First-principles data

Sc2Hf3N4 (P-3m1)
functional: PBEsol
bulk modulus B0: 211 GPa

monoclinic Ga₂AlTe₃ (C2/m, monoclinic)
functional: HSE06+D3
mean bond length at the Ga site for 4-fold coordination: 2.628 angstrom

cotunnite HfO2 (Pnma)
functional: HISS+SOC
calculated band gap: 5.79 eV
experimental value: HfO2 (monoclinic, P21/c): band gap = 5.7 eV

HfZrS₂Te₂, neutral zirconium vacancy in a sheet, 36 atoms/cell
functional: r2SCAN
height difference Δz between the highest and lowest atoms: 3.975 angstrom
mean outward relaxation of the nearest neighbours around the defect: 0.008 angstrom
displacement d_max of the most displaced host atom: 0.330 angstrom

MgCdGa7 (Imm2)
functional: PBEsol
near-Fermi-level density of states (DOS, window half-width ≈ 0.4 eV): 0.366 states/eV per atom
largest normal-mode wavenumber at the simulation cell's Brillouin-zone center: 213.2 cm^-1
ΔE_mix vs. I4/mmm MgCd₈ and I4/mmm MgGa₈: 10.94 meV per atom

YNiCu (Pmma), neutral Ni vacancy, 24-atom cell
functional: SG4
near-Fermi-level density of states (DOS, window half-width ≈ 0.4 eV): 0.653 states/eV per atom

rhombohedral ZrTiC₂(112̄0) surface (R3̄m, rhombohedral), film 9.5 angstroms in thickness
functional: r2SCAN+rVV10
remark: doubtful: it includes the strain energy of another functional's geometry
surface energy per unit area: 3.70 J/m2

Cd8Se5Te3 (Pm), neutral Cd vacancy (site 4 of 8), 32-atom cell, from the pure elements
functional: PBEsol
energy of formation: 2.74 eV

monoclinic TaAu₄ (C2/m, monoclinic), neutral interstitial hydrogen atom, Au-rich environment, 30 atoms per supercell
functional: r2SCAN
energy of formation: 0.88 eV

LaIrGeN (P4/nmm)
functional: r2SCAN
E_form: -1.03 eV/atom

monoclinic TaNb₁₀ (C2/m, monoclinic)
functional: HSE06
near-Fermi-level density of states (DOS, window half-width ≈ 0.4 eV): 1.181 states/eV per atom

La3Zn8In3 (C2/m)
functional: rev-vdW-DF2
near-Fermi-level density of states (DOS, window half-width ≈ 0.4 eV): 0.523 states/eV per atom